{"formula": "perovskite SrZrO3 with 2 Y for Sr and 1 Sr vacancy in 8 formula units", "case": "lowest arrangement found, stress-free, space group Pm", "xc": "r2SCAN+rVV10", "remark": "not checked against measurements", "fraction of O character at the top of the valence band": 0.95, "Zr-projected weight of the conduction band edge": 0.81, "O-projected weight of the conduction band edge": 0.09, "Sr-projected weight of the conduction band edge": 0.08}
{"formula": "OH-terminated amorphous HfO2 (6.7 OH nm⁻²)", "case": "band of the bend of OH bonded to two Hf (the highest in wavenumber of 3 such; one mode per cell) at the reacting site before the step O-H* + SiMe3(NMe2) → O-SiMe3* + HNMe2, in-plane cell area of 1.2 nm²", "xc": "rev-vdW-DF2", "remark": "not checked against measurements; one small patch, and a learned potential made the glass", "integrated IR absorption intensity per cell, polarised along the surface normal [km/mol]": 6.9}
{"formula": "single lead adatom on bare TiN(111) ending in Ti", "xc": "rev-vdW-DF2", "d(ad–Ti), shortest, most stable site [Å]": 2.95, "height h at the preferred adsorption site, above the top atom of the clean surface [Å]": 2.39, "q_Bader at the most stable adsorption site [e]": -0.50, "size of the adatom's Hirshfeld spin moment at its lowest-energy binding site [μ_B]": 0.07}
{"formula": "Ge–Si bond oxidation reaction between GeH2(OH)-SiH3 (cluster representation of SiGe) and the aqueous H2O2/HCl system", "case": "microsolvated by 3 additional waters, 1 M etchant with its components preassociated, oxidation via a stepwise route", "xc": "r2SCAN-D4/SMD//B3LYP-D4", "remark": "this method missed its lab check", "ΔG_RC relative to isolated reactants (T = 25 °C) [kJ/mol]": 9.0, "Gibbs free energy change from the isolated reactants to the first intermediate, in which the bond remains intact, at 25 °C [kJ/mol]": 60.2, "free energy of INT2 (bond broken, no replacement group bound) with respect to the isolated reactants at 25 °C [kJ/mol]": 52.6, "Gibbs energy of the third transition state relative to the separated reactants (Ge-O forms, O-O breaks and H transfer, 25 °C) [kJ/mol]": 64.5, "ΔG(separated reactants → product complex) at 25 °C [kJ/mol]": -442.2}
{"formula": "cubic (zinc-blende) ZnS(110) with H2S adsorbed two-thirds molecularly and one-third dissociatively as SH and H, at one molecule per surface Zn site", "case": "band of the S-H stretch of weakly hydrogen-bonded SH2 bonded to Zn (the 3rd highest in wavenumber of 4 such; one mode per cell), in-plane cell area of 1.2 nm²", "xc": "r2SCAN+rVV10", "harmonic frequency [cm^-1]": 2343, "ν̃_harm with H replaced by ²H [cm^-1]": 1685}
{"formula": "decomposition of adsorbed SiClOCH3 to adsorbed SiOCH3 and adsorbed Cl on silicon-terminated HfSi(210) (indexed with b < c < a)", "xc": "RPBE//rev-vdW-DF2", "remark": "not checked against measurements", "reaction energy E_rxn, non-interacting separate adsorbates [eV]": -0.34}
{"formula": "HfO2 on InGaZn4O7 (both amorphous)", "case": "O atom (bonded to 1 O at 1.44 Å, 1 In at 2.13 Å and 1 Hf at 2.34 Å; bonded to the added In; 1.3 Å into the amorphous HfO2 from the interface) at In on Hf's site (charge +1; 0.6 Å into the amorphous HfO2 from the interface) in a stack", "xc": "HSE06 ΔSCF", "remark": "atoms' shifts narrowly missed their lab check; one small model of the interface; includes a wider rearrangement of the stack", "O 1s binding energy shift with respect to the same atom without the defect [eV]": 2.91}
{"formula": "orthorhombic Sb2Se3", "sg": "Pnma", "case": "N on Se's site, on the 4c site with 3 Sb neighbours at a mean 2.87 Å, with the pure elements as reservoirs", "xc": "DFT-HSE06", "remark": "not checked against measurements", "formation energy with the Fermi level at midgap [eV]": 2.27, "most stable charge state with the Fermi level at midgap [e]": -1, "E_form at the VBM (q = +4) [eV]": 1.69, "E_form at the VBM (q = +2) [eV]": 2.02, "E_form at the VBM (q = +1) [eV]": 2.19, "E_form at the VBM (q = -1) [eV]": 2.99}
{"formula": "Si(100)-(2×1), with one H on each dimer atom", "case": "band of the Mo-Cl stretch of Cl bonded to Mo (one mode per cell) at the reacting site after the step Si-H* + MoOCl4 → Si-MoOCl3* + HCl, 1.2 nm² cell", "xc": "rev-vdW-DF2", "remark": "the product may have lower forms", "mean bond distance of the stretching bonds [Å]": 2.293}
{"formula": "clean (110) surface of molybdenum", "case": "one impact of a neutral 35 eV Ar atom, 0° off normal, aimed 0.1 Å from the center of the most open top-layer hollow, initial line of flight 1.56 and 1.72 Å from two top Mo atoms, T_sub = 0 K, depth w.r.t. the uppermost host atom (+ below, − above)", "xc": "r2SCAN molecular dynamics", "remark": "one trajectory, not a mean", "slab kinetic energy at 201.9 fs [eV]": 11.85, "slab kinetic energy at 413.6 fs [eV]": 7.07}
{"formula": "amorphous In-Zn-O with In:Zn = 1:2", "case": "O atom (bonded to 1 In and 3 Zn; 3.82 Å from the defect) at an O vacancy (charge +2; the missing O was bonded to 2 In and 2 Zn; nearest metals Zn at 2.2 Å, Zn at 2.7 Å, In at 2.8 Å, In at 3.0 Å and Zn at 3.1 Å)", "xc": "HSE06 on r2SCAN geometries", "remark": "such values missed their lab check; a learned potential made the glass", "¹⁷O quadrupolar coupling constant C_Q [MHz]": -1.35}
{"formula": "bare Ir(111)", "case": "surface Ir atom (bonded to 9 Ir, and to Ti of the adsorbate; 0.1 Å above the adsorbate-free surface's top heavy atom) beside intact adsorbed TiBr4, coverage 0.98 per nm²", "xc": "r2SCAN on r2SCAN+rVV10 geometries", "Ir Bader charge (ground state) [e]": -0.37, "final-state partial charge on Ir from Bader analysis, including the charge of the core hole [e]": -0.49}